Calculated properties

Q: What does PBE+D3(BJ) give for LiH2N (space group P4_2/ncm, No. 138)?
A: The lattice constant a is 3.564 Å and the lattice constant c is 8.769 Å.

Measurements on ZnO (P63mc) find a = 3.24, c = 5.196 Å (wurtzite).
Task: estimate the DFT-PBEsol result for B4 ZnO.
Answer: lattice constant a 3.230 Å and lattice constant c 5.215 Å

Task: estimate the DFT-PBEsol result for Si3CO8 (space group C2, No. 5).
Answer: lattice constant a 6.569 Å, lattice constant b 6.560 Å and lattice constant c 6.520 Å

Task: estimate the DFT-PBEsol result for Ga replacing Sn in MgAg2SnS4 (space group I-4, No. 82) (sublattice concentration 1/4).
Answer: lattice constant a 5.726 Å, lattice constant c 11.12 Å, mean distance from the doped site to its 4 nearest neighbours 2.282 Å and change in volume per atom -1.729 %

Q: What does DFT (r2SCAN) give for HfGeTi2O8 (space group P3, No. 143)?
A: The lattice constant a is 5.922 Å and the lattice constant c is 9.691 Å.

Task: estimate the PBE+D3(BJ) result for As replacing S (site 1 of 4) in HfSnS4 (space group P3m1, No. 156) (sublattice concentration 1/16).
Answer: lattice constant a 3.638 Å, lattice constant c 11.53 Å, mean distance from the doped site to its 3 nearest neighbours 2.679 Å and change in volume per atom -0.991 %

Task: estimate the DFT-PBE result for Ni2SiGe (space group Pmc2_1, No. 26).
Answer: lattice constant a 3.404 Å, lattice constant b 5.754 Å, lattice constant c 5.299 Å, density 6.979 g/cm³, mean distance to the nearest neighbour 2.318 Å and shortest distance between two atoms 2.290 Å

Task: estimate the DFT (r2SCAN) result for AgAu7 (space group Fm-3m, No. 225).
Answer: lattice constant a 8.245 Å